Computed values

| compound | space group | system | theory | remark | result |
|---|---|---|---|---|---|
| OH-terminated amorphous HfO2 (6.7 OH nm⁻²) | - | reaction HfCl4 → HfCl3* + Cl* at a full inhibitor layer of trimethoxy(phenyl)silane (bound by SiPh(OMe)3 + H* → SiC8H11O2* + CH4O; 2.5 per nm²), 1.19 nm² cell, gas at 10 Pa | transition-state theory on rev-vdW-DF2//r2SCAN+rVV10 | not checked against measurements; an unconfirmed saddle; one patch of a glass that a learned potential made; the product can fall back, so it assumes a further step that takes 1 s; with estimated vibrations | log10 of the net rate per site in s⁻¹ at 150 °C, ignoring competing reactions -24.4; log10 of the net rate per site in s⁻¹ at 250 °C, ignoring competing reactions -22.3; log10 of the net rate per site in s⁻¹ at 350 °C, ignoring competing reactions -20.8 |
| TiB2 | P6/mmm | Ag on Ti's site | PBEsol on r2SCAN geometries | not checked against measurements; may not be converged with the cell's size | defect formation energy of dissolved Ag, chemical potentials fixed by bulk Ag and bulk Ti 6.82 eV |
| the gas-phase dissociative ionization e⁻ + NiFCl → NiF + Cl⁺ + 2 e⁻ | - | - | r2SCAN-D4//ωB97X-D3(BJ) | not checked against measurements; an electronic state is unsure | thermochemical onset at 0 K 17.55 eV |
| gaseous Ir(iPr-amd)⁻ | - | doublet, rearranged, anion of: (N,N'-diisopropylacetamidinato)iridium | r2SCAN-D4//ωB97X-D3(BJ) | a ground state's spin is unsure | ΔE_elec (quartet − doublet) -0.01 eV |
| gas-phase dissociation GaCl2(NMe3) → GaCl2 + NMe3 | - | - | B2GP-PLYP-D3(BJ)//ωB97X-D3(BJ) | not checked against measurements | energy required to break the bond at T = 0 K 1.29 eV |
| isolated neutral Ge–Mo atom pair | - | lowest electronic state found, the interaction energy over the bare nuclei's repulsion | scalar-relativistic r2SCAN | not checked against measurements | interatomic screening function at 2.2 Å separation -0.000193 |
| gaseous AlH3(OMe2)⁺ | - | doublet, cation of: (dimethyl ether)trihydridoaluminium | ωB97X-D3(BJ) | - | zero point energy (ZPE) 2.750 eV |
| CH2CHCHCH(a) → CH2CHCHC(a) + H(a) on the Ru(10-11) facet | - | - | r2SCAN+rVV10//rev-vdW-DF2 | not checked against measurements | reaction energy for separately adsorbed reactants and products -0.75 eV |
| polar orthorhombic (Pca21) ZrO2 with Ca on 6.25% of the cation sites and compensating vacancies on 3.12% of the O sites | - | stress-free, one quasi-random Zr30Ca2O62 cell, single domain, axis 1 the long one and 3 along the polarization as counted from fluorite | r2SCAN+rVV10 | not checked against measurements; the polar phase is strongly distorted | piezoelectric charge coefficient (d33) 0.9 pm/V; piezoelectric charge coefficient (d31) 7.1 pm/V; piezoelectric charge coefficient (d32) -5.2 pm/V; piezoelectric charge coefficient (d15) 4.4 pm/V; piezoelectric charge coefficient (d24) 12.8 pm/V; thin-film piezoelectric coefficient d33,f along c, substrate-clamped 1.02 pm/V |
| ScPd | Pm-3m | - | RPBE + Boltzmann transport | the same calculation in r2SCAN missed its lab check; the phonons aren't converged | electron mean free path at 295 K, ρλ/ρ_ph 7.78 nm; λ_e (current-weighted, T = 295 K) 8.10 nm |
| N1 W2 | I41/amd | vacancies created by randomly removing W atoms, 3.1 per 100 lattice sites, or 5% of the W sites | DFT (PBEsol) | - | shortest N–N distance 2.65 Å; shortest N–W distance 1.96 Å; shortest W–W distance 2.60 Å |
| an O vacancy near the interface of SiO2 on Si(110) | - | 5.5 Å into the amorphous SiO2 from interface 2, at a site bonded to 2 Si | HSE06 hybrid DFT | one site in one model | net spin moment, q = +1 1 μB; shortest distance between Si atoms on opposite sides of the vacancy, charge state +1 4.48 Å; highest Hirshfeld atomic spin density, on Si, q = +1 0.70 μB |
| the aqueous cleavage of the Si-O bond of Si(OSiH3)(OH)2-OH (a cluster model of SiO2) by HF | - | 3 further explicit waters, etchant at 1 mol/L, associative path | ωB97M-V/SMD//B3LYP-D4 | this method missed its lab check | gas-phase electronic energy term in the Gibbs free energy barrier ΔG‡ at 25 °C 25.7 kJ/mol; solvation contribution to the Gibbs free energy of activation (implicit solvent, 25 °C) -36.4 kJ/mol; contribution of the zero-point energy change to the free energy of activation at 25 °C 10.9 kJ/mol; thermal enthalpy correction to ΔG‡ (excluding ZPE) at 25 °C -3.4 kJ/mol; entropic contribution (−TΔS‡) to the Gibbs free energy of activation at 25 °C 58.3 kJ/mol |
| body-centered cubic Tl | - | r2SCAN structure | LAK + Boltzmann transport with a constant mean free path | the same calculation in r2SCAN missed its lab check; the lattice has imaginary phonons at 295 K in one or more functionals | Hall carrier density at 295 K from the absolute value of the average Hall coefficient 27.0 ×10²² cm⁻³; Hall mobility at 295 K divided by the mean free path in nm 0.237 cm²/Vs |
| non-crystalline In–Ga–Zn oxide with [In]:[Ga]:[Zn] = 4:1:1 | - | O atom (of a hydroxyl; neighbours In at 2.18 Å (which has 6 O), In at 2.21 Å (6 O); H at 0.980 Å; 0.98 Å from the defect) at interstitial H (charge -1; as a hydroxyl; nearest metals In at 2.3 Å, Zn at 2.4 Å, In at 2.6 Å, In at 2.7 Å and In at 3.4 Å) | LAK ΔSCF on r2SCAN geometries | a learned potential made the glass; it may ionize in a larger cell; metals trap two of the electrons, and in HSE06 such forms are almost never as stable as charge +1; includes a lasting rearrangement of the glass; without the cell's charged background, about 0.2 eV higher per unit of positive charge | ΔBE(O 1s) relative to the O mean in the defect-free film 1.00 eV |
| electron-impact ion-pair formation from gas-phase SF4Br giving SF3Br⁺ and F⁻ | - | - | r2SCAN-D4//ωB97X-D3(BJ) | not checked against measurements; a species has a lower, rearranged form; the neutral has a lower form | thermochemical onset at 0 K 8.37 eV |